DFT results

[DFT-r2SCAN] K2VO2(AsO4) (Pmc21): magnetization M = 0.0 μ_B/atom
[r2SCAN+rVV10] cubic K2TcCl6 (potassium hexachlorotechnetate(IV)) (No. 225): magnetization M = 0.0 μ_B/atom
[r2SCAN+rVV10] monoclinic FeTaO4 (iron orthotantalate) (No. 13): magnetization M = 0.0 μ_B/atom
[DFT-r2SCAN] orthorhombic P1 Tc3 (No. 62): magnetization M = 0.0 μ_B/atom
[DFT-r2SCAN] Ta2O5 (C2/m): magnetization M = 0.0 μ_B/atom
[r2SCAN+rVV10] HgPdF4 (I4/mcm): magnetization M = 0.0 μ_B/atom
[r2SCAN+rVV10] cubic Cs1 F3 Tl1 (No. 225): magnetization M = 0.0 μ_B/atom
[DFT-r2SCAN] monoclinic O5 S1 Tc1 (No. 15): magnetization M = 0.4 μ_B/atom
[r2SCAN+rVV10] orthorhombic Cs1 Cu1 O2 (No. 63): magnetization M = 0.0 μ_B/atom
[DFT-r2SCAN] tetragonal K2TeI6 (potassium hexaiodotellurate(IV)) (No. 87): magnetization M = 0.0 μ_B/atom
[DFT-r2SCAN] trigonal Na3 O3 Rb1 Sn1 (No. 147): magnetization M = 0.0 μ_B/atom
[HSE06+D3] rhombohedral SbF3 (Swarts reagent) (No. 148): magnetization M = 0.0 μ_B/atom
[DFT-r2SCAN] hexagonal Ge6 Mn6 Zr1 (No. 191): magnetization M = 0.0 μ_B/atom
[r2SCAN+U] CrF3 (Pnma): magnetization M = 0.0 μ_B/atom
[r2SCAN+U] RuVO5 (C2/c): magnetization M = 0.0 μ_B/atom
[DFT-r2SCAN] cubic Ge1 H1 Mn3 (No. 221): magnetization M = 0.0 μ_B/atom
[r2SCAN+U] monoclinic Be2 Cl5 I2 Mo1 (No. 7): magnetization M = 0.0 μ_B/atom
[DFT-PBE] tetragonal Al1 Mn1 Si1 (No. 123): magnetization M = 0.0 μ_B/atom
[r2SCAN+rVV10] matlockite-type strontium bromide fluoride (No. 129): magnetization M = 0.0 μ_B/atom
[DFT-r2SCAN] orthorhombic F2 O11 Te4 (No. 20): magnetization M = 0.0 μ_B/atom
[r2SCAN+rVV10] monoclinic Ba1 Bi2 Cs2 Sr1 (No. 11): magnetization M = 0.0 μ_B/atom
[DFT-HSE06] Li2AgO2 (C2/m): magnetization M = 0.0 μ_B/atom
[DFT-r2SCAN] layered perovskite Li2SrTa2O7 (No. 139): magnetization M = 0.0 μ_B/atom
[DFT-r2SCAN] tetragonal Ba3 Fe1 O5 (No. 140): magnetization M = 0.0 μ_B/atom
[DFT-r2SCAN] monoclinic B4 Co1 La1 Os3 (No. 3): magnetization M = 0.0 μ_B/atom
[DFT-PBE] rhombohedral Fe3 Sn1 Zr2 (No. 166): magnetization M = 0.7 μ_B/atom
[DFT-r2SCAN] rhombohedral CoSe (cobalt monoselenide) (No. 160): magnetization M = 0.1 μ_B/atom
[r2SCAN+U] Fe4O5F (P1): magnetization M = 0.1 μ_B/atom
[r2SCAN+D4] triclinic H2 O3 Se1 (No. 2): magnetization M = 0.0 μ_B/atom
[r2SCANh] monoclinic PbS2O7 (lead(II) disulfate) (No. 15): magnetization M = 0.0 μ_B/atom
[DFT-PBE] Be7B2C3 (R3m): magnetization M = 0.0 μ_B/atom
[DFT-PBE] NaCl-type lanthanum monobismuthide: magnetization M = 0.0 μ_B/atom